Formula; Space group; Case; Method; Result
AlPtTa3Nb3; R3, No. 146; -; DFT-r2SCAN; theoretical E_gap 0.00 eV
TiMo2S6; -; sheet; DFT-PBE; mean density of states in a window of roughly ±0.2 eV centred on EF 0.223 states/eV per atom